Cs2Mo3As3 (space group P-6m2) was studied in r²SCAN+rVV10, where its calculated density equals 5.82 g/cm3, its formation energy with respect to competing phases equals -14 meV atom⁻¹, its cohesive energy equals 4.03 eV/atom and its electronic density of states at the Fermi level N(EF) equals 0.35 per eV per atom.
Within DFT-r2SCAN, TaNi₃ (space group Cmcm, #63) is found to have a magnetic moment per atom of 0.0 μB per atom.